{"formula": "C8H18N2O4", "sg": "C2/m", "case": "at 6 GPa", "xc": "HSE06+D3(BJ)", "calculated smallest direct gap [eV]": 6.454}
{"formula": "chalcopyrite AgGaTe2", "case": "+1.5% biaxial strain in the (001) plane, other dimensions held", "observed": "unstrained AgGaTe2 (chalcopyrite, I-42d): band gap = 1.32 eV (direct)", "xc": "r2SCAN0", "calculated band gap [eV]": 1.91}
{"formula": "AgHfPd", "sg": "No. 107", "xc": "rSCAN", "formation energy [eV per atom]": -0.50}
{"formula": "S2Se2TiW", "sg": "No. 187", "case": "-2.4% biaxial strain in the (0001) plane", "xc": "r2SCAN+rVV10", "calculated band gap [eV]": 0.00}